Computed values

Crystal  Space group  Case  Method  Electron work function [eV]
SrMgZn2(11-20) surface  #166  6.9 Å thick layer  DFT (LDA)  2.95
Ti4InSbN2(11-20) surface  #187  7.9 Å thick layer  DFT-PBEsol  3.74
Sc3NiZn2(0 1 0) surface  #65  20.6 Å thick layer  hybrid DFT (HSE06)  3.90
Hf2Ni3CuAl2  P3m1  (11-20) surface, 6.1 Å film  DFT (LDA)  4.39